Calculations on MnFe3Ni12 (space group P4/mmm) (-1.6% equibiaxial strain in (001)) with SevenNet-0 (machine-learned potential) yield an energy relative to the unstrained cell of 3.026 meV/atom and a mean in-plane stress, positive in tension of -2.783 GPa.
With SevenNet-0 (machine-learned potential), we obtain for ordered W0.5Mo0.5 (space group Cmme) (+0.8% equibiaxial strain in (001)) an energy relative to the unstrained cell of 0.990 meV/atom and a mean in-plane stress, positive in tension of 1.144 GPa.